{"formula": "ordered Hg0.5Cd0.25Zn0.25S", "sg": "P-42m, No. 111", "xc": "r2SCAN+rVV10", "shear modulus [GPa]": 18, "Young's modulus [GPa]": 49}
{"formula": "Sr2NiRh3O8", "sg": "R-3m, No. 166", "xc": "DFT-r2SCAN", "shear modulus [GPa]": 55, "Young's modulus [GPa]": 144}
{"formula": "BiCuTe2", "sg": "Pnma, No. 62", "xc": "r2SCAN+rVV10", "shear modulus [GPa]": 19, "Young's modulus [GPa]": 50}
{"formula": "KTlRe2O8", "sg": "Pmn2_1, No. 31", "xc": "DFT-r2SCAN", "shear modulus [GPa]": 9, "Young's modulus [GPa]": 24}
{"formula": "1T'''-moly disulfide", "sg": "P31m, No. 157", "xc": "r2SCAN+rVV10", "shear modulus [GPa]": 35, "Young's modulus [GPa]": 86, "measured": "MoS2 (phase not stated): Young's modulus 270 GPa (2D material)"}
{"formula": "TbNiAl4Ge2", "sg": "R-3m, No. 166", "xc": "DFT-r2SCAN", "shear modulus [GPa]": 66, "Young's modulus [GPa]": 161}
{"formula": "titanium(IV) oxide (TiO2)", "sg": "C2/m, No. 12", "xc": "DFT-r2SCAN", "shear modulus [GPa]": 46, "Young's modulus [GPa]": 119, "measured": "TiO2 (phase not stated): shear modulus 111 GPa; TiO2 (tetragonal): Young's modulus 287 GPa (293 K, polycrystal average from single-crystal data)"}
{"formula": "Cs2ZnAlAs2Br", "sg": "I-4m2", "xc": "DFT-r2SCAN", "shear modulus [GPa]": 18, "Young's modulus [GPa]": 45}
{"formula": "FeRh15O24", "sg": "R3, No. 146", "xc": "r2SCAN+U", "shear modulus [GPa]": 107, "Young's modulus [GPa]": 282}
{"formula": "HfTi2TaN4", "sg": "P-6m2, No. 187", "xc": "DFT-r2SCAN", "shear modulus [GPa]": 189, "Young's modulus [GPa]": 469}
{"formula": "Cd2As3P", "sg": "C2", "xc": "r2SCAN+rVV10", "shear modulus [GPa]": 24, "Young's modulus [GPa]": 61}
{"formula": "NiZrS2", "sg": "P3m1, No. 156", "xc": "r2SCAN+rVV10", "shear modulus [GPa]": 60, "Young's modulus [GPa]": 155}
{"formula": "PdCu4Cd4In", "sg": "R3m, No. 160", "xc": "DFT-r2SCAN", "shear modulus [GPa]": 30, "Young's modulus [GPa]": 82}
{"formula": "zirconium(II) oxide (ZrO)", "sg": "C2/m, No. 12", "xc": "DFT-r2SCAN", "shear modulus [GPa]": 86, "Young's modulus [GPa]": 221}
{"formula": "Ti2ReSi6", "sg": "C222, No. 21", "xc": "DFT-r2SCAN", "shear modulus [GPa]": 151, "Young's modulus [GPa]": 355}
{"formula": "ZnGa3Al4", "sg": "P4/mmm", "xc": "DFT-r2SCAN", "shear modulus [GPa]": 17, "Young's modulus [GPa]": 48}
{"formula": "RuSi2", "sg": "Cmce", "xc": "DFT-r2SCAN", "shear modulus [GPa]": 123, "Young's modulus [GPa]": 306}
{"formula": "BeCo2O4", "sg": "Fd-3m, No. 227", "xc": "r2SCAN+U+rVV10", "shear modulus [GPa]": 149, "Young's modulus [GPa]": 373}
{"formula": "vanadium(III) nitride (VN)", "sg": "P6_3mc, No. 186", "xc": "DFT-r2SCAN", "shear modulus [GPa]": 66, "Young's modulus [GPa]": 182, "measured": "VN (Fm-3m): shear modulus 159 GPa (isotropic average); VN (NaCl type, Fm-3m): Young's modulus 357 GPa"}
{"formula": "ScMgZr2Tc8", "sg": "P3m1, No. 156", "xc": "DFT-r2SCAN", "shear modulus [GPa]": 40, "Young's modulus [GPa]": 113}
{"formula": "Zn12GaAl3Sb8Te10", "sg": "P21", "xc": "r2SCAN+rVV10", "shear modulus [GPa]": 27, "Young's modulus [GPa]": 68}
{"formula": "AgSb3", "sg": "R-3m", "xc": "r2SCAN+rVV10", "shear modulus [GPa]": 26, "Young's modulus [GPa]": 70}
{"formula": "YbTa2O6", "sg": "Pnma, No. 62", "xc": "DFT-r2SCAN", "shear modulus [GPa]": 87, "Young's modulus [GPa]": 220}
{"formula": "MoOS", "sg": "R3m", "xc": "r2SCAN+rVV10", "shear modulus [GPa]": 51, "Young's modulus [GPa]": 126}
{"formula": "FeCoGa", "sg": "P-3m1, No. 164", "xc": "DFT-r2SCAN", "shear modulus [GPa]": 48, "Young's modulus [GPa]": 131}
{"formula": "Cs3AlCH2Te2", "sg": "Pbca, No. 61", "xc": "DFT-r2SCAN", "shear modulus [GPa]": 4, "Young's modulus [GPa]": 11}
{"formula": "phosphoryl nitride (PON)", "sg": "I4_1/a, No. 88", "xc": "DFT-r2SCAN", "shear modulus [GPa]": 30, "Young's modulus [GPa]": 49}
{"formula": "Sc3Ir4In", "sg": "Im-3m, No. 229", "xc": "DFT-r2SCAN", "shear modulus [GPa]": 79, "Young's modulus [GPa]": 209}
{"formula": "AlGe8As", "sg": "R3m", "xc": "r2SCAN+rVV10", "shear modulus [GPa]": 52, "Young's modulus [GPa]": 127}
{"formula": "CoNiBe2", "sg": "P4/mmm, No. 123", "xc": "DFT-r2SCAN", "shear modulus [GPa]": 136, "Young's modulus [GPa]": 335}
{"formula": "CdTeSe", "sg": "P2_13, No. 198", "xc": "DFT-r2SCAN", "shear modulus [GPa]": 18, "Young's modulus [GPa]": 49}
{"formula": "LaAlTeO6", "sg": "P312", "xc": "DFT-r2SCAN", "shear modulus [GPa]": 66, "Young's modulus [GPa]": 172}